compound, space group, system, functional, result
BiGe2SbTe5(010) slab, #8, d_slab = 6.2 Å, PBE, surface energy 0.1 J/m²
MnBi2Se2Te2, R-3m, "sheet, 1 layer", CHGNet 0.3.0+D3(BJ) (machine-learned potential), cleavage energy 0.3 J/m²